First-principles data

r2SCAN+rVV10 predicts that C14H14N2S3 (No. 2) has an elastic modulus c24 of -4.4 GPa, an elastic modulus c25 of 2.5 GPa, an elastic modulus c26 of -6.3 GPa, an elastic modulus c34 of -1.3 GPa, an elastic modulus c35 of -3.8 GPa and an elastic modulus c36 of 0.1 GPa.
r2SCAN predicts that Cu2GaAlSe4 (No. 121) has an elastic modulus c11 of 97.6 GPa, an elastic modulus c12 of 60.6 GPa, an elastic modulus c13 of 57.7 GPa, an elastic modulus c33 of 97.5 GPa, an elastic modulus c44 of 42.2 GPa and an elastic modulus c66 of 44.7 GPa.
r2SCAN predicts that RuSiP3O11 (No. 167) has an elastic modulus c11 of 103 GPa, an elastic modulus c12 of 22.6 GPa, an elastic modulus c13 of 32.9 GPa, an elastic modulus c33 of 165 GPa, an elastic modulus c44 of 31.1 GPa and an elastic modulus c14 of -5.6 GPa.
r2SCAN gives La6CrSn2S14 (No. 1) an elastic modulus c11 of 69.3 GPa, an elastic modulus c12 of 46.1 GPa, an elastic modulus c13 of 48.0 GPa, an elastic modulus c22 of 97.8 GPa, an elastic modulus c23 of 36.8 GPa and an elastic modulus c33 of 100 GPa.
r2SCAN+U gives Li2Mn3GaO8 (No. 12) an elastic modulus c44 of 55.6 GPa, an elastic modulus c55 of 62.6 GPa, an elastic modulus c66 of 83.6 GPa, an elastic modulus c15 of -15.0 GPa, an elastic modulus c25 of 14.4 GPa and an elastic modulus c35 of -3.9 GPa.
r2SCAN gives CaSc2Au3 (No. 123) an elastic modulus c11 of 119 GPa, an elastic modulus c12 of 75.7 GPa, an elastic modulus c13 of 66.9 GPa, an elastic modulus c33 of 143 GPa, an elastic modulus c44 of 32.8 GPa and an elastic modulus c66 of 44.8 GPa.
r2SCAN+rVV10 gives CeBr2Cl2 (P2/c) an elastic modulus c44 of 4.5 GPa, an elastic modulus c55 of 3.7 GPa, an elastic modulus c66 of 4.3 GPa, an elastic modulus c15 of 1.3 GPa, an elastic modulus c25 of -0.5 GPa and an elastic modulus c35 of -0.7 GPa.
r2SCAN predicts that HfVN (No. 129) has an elastic modulus c11 of 440 GPa, an elastic modulus c12 of 162 GPa, an elastic modulus c13 of 143 GPa, an elastic modulus c33 of 445 GPa, an elastic modulus c44 of 150 GPa and an elastic modulus c66 of 201 GPa.